| formula | symmetry | system | theory | result |
|---|---|---|---|---|
| Sr2InO3F | P4/nmm, no. 129 | - | DFT (PBEsol) | lowest zone-centre optic mode frequency (negative when imaginary) -67.83 cm-1; average high-frequency dielectric constant 3.620; orientationally averaged refractive index in the long-wavelength limit 1.903 |
| B2PAs | P-4m2 | at 8 GPa | DFT (PBEsol) | lowest zone-centre optic mode frequency (negative when imaginary) 242.7 cm-1 |
| In3AlSe6 | R3 | +1.5% biaxial strain in the (0001) plane | SevenNet-0 (machine-learned potential) | lowest zone-centre optic mode frequency (negative when imaginary) 24.72 cm-1 |
| YAuInGa4 | P4/mmm, no. 123 | - | DFT (PBEsol) | lowest zone-centre optic mode frequency (negative when imaginary) 54.78 cm-1; e-ph resistivity at room temperature (I ∥ ab) 19.26 μΩ cm; c-axis resistivity due to electron-phonon scattering at room temperature 40.80 μΩ cm; electron-phonon interaction constant lambda 0.688; electron mean free path at room temperature 5.415 nm |